Calculated properties

formula  case  functional  remark  result
Na substituting for Pb at the 180° domain wall on (100) in tetragonal PbTiO$_{3}$  epitaxially strained to SrTiO$_{3}$ (a and b fixed), charge state q = -1, defect at fractional coordinates (0, 0, 0) of the non-polar parent cell, one defect per 65 Å² of wall  PBEsol on r2SCAN+rVV10 geometries  not checked against measurements; uncorrected for its images' field, which can attract the wall  binding energy to the wall (positive if they attract) 0.103 eV; size of its energy difference between the two domains 0.000 eV
non-crystalline In-Zn oxide of metal composition In:Zn = 2:1  Zn atom (bonded to 4 O; 3.70 Å from the defect) at interstitial H (charge -1; as a hydroxyl; nearest metals Zn at 2.2 Å, In at 2.6 Å, Zn at 2.9 Å, In at 3.1 Å and In at 3.1 Å)  r2SCAN  such values missed their lab check; a learned potential made the glass; the structure isn't a minimum in HSE06; it may ionize in a larger cell; metals trap two of the electrons, and in HSE06 such forms are almost never as stable as charge +1; includes a lasting rearrangement of the glass  quadrupole coupling C_Q of ⁶⁷Zn 18.0 MHz; field-gradient asymmetry η 0.53
the gas-phase protolysis Pt(MeCp)(CH3)3 + HCl → Pt(CH3)3Cl + MeCpH  MeCpH: 1-methylcyclopentadiene  transition-state theory with Eckart tunneling on PW6B95-D3(BJ)//ωB97X-D3(BJ)  the same calculation in ωB97M-V missed its lab check on rates; a lower saddle may exist  log10 of the rate constant in cm³ molecule⁻¹ s⁻¹ (100 °C, high-pressure limit) -23.2; log10 of the rate constant in cm³ molecule⁻¹ s⁻¹ (200 °C, high-pressure limit) -21.1; log10 of the rate constant in cm³ molecule⁻¹ s⁻¹ (300 °C, high-pressure limit) -19.8; log10 of the rate constant in cm³ molecule⁻¹ s⁻¹ (400 °C, high-pressure limit) -18.8
reaction (EtCp)* → cyclo[C(CHCH3)CHCHCHCH]* + H* on Ru/Si-terminated CsCl-type RuSi(110)  -  optB88-vdW//rev-vdW-DF2  the same calculation in rev-vdW-DF2 missed its lab check  activation barrier from the adsorbed reactant 0.56 eV
isolated As⁰–Cd⁰ atom pair  lowest-lying state found, taken as positive with the positive pole at Cd  scalar-relativistic r2SCAN  -  dipole moment (0.7 Å apart) -1.83 D; dipole moment (0.8 Å apart) -1.54 D; dipole moment (0.9 Å apart) -0.52 D; dipole moment (1 Å apart) 0.25 D; dipole moment (1.1 Å apart) -0.33 D; dipole moment (1.2 Å apart) 0.22 D
substitutional S on the Ga site in freestanding GaS monolayer  -  dielectric-dependent range-separated hybrid r2SCAN  a further charge may be stable  most stable charge with Fermi level in mid gap -1 e; highest stable charge 1 e; lowest stable charge -2 e
F_i defect in amorphous In-Ga-Zn oxide, cation ratio In:Ga:Zn = 10:1:1  at a site where it rests at charge -1 as a fluoride ion, with F bonded to In at 2.24 Å, Zn at 2.40 Å, In at 2.51 Å, In at 2.64 Å, Fermi level at the conduction band minimum, against ½F2  HISS  a learned potential made the glass; not checked against measurements; one site in one model  formation energy (charge -1) -3.86 eV
α-cristobalite SiO2(101) with 2.4 OSiMe3 and 2.4 OH per nm²  C atom (in C2H4O; bonded to 3 H and C) of reacted MeCHO (turned into C3H7O (with CH3 from the slab, on Si)), coverage 0.61 per nm²  HSE06 ΔSCF on r2SCAN+rVV10 geometries  its lab check passed, but had no case like this; one of several forms of this termination; other products may be lower  core-level C 1s binding energy (from the vacuum level of the adsorbate-free surface, calibrated to one measured line) 289.95 eV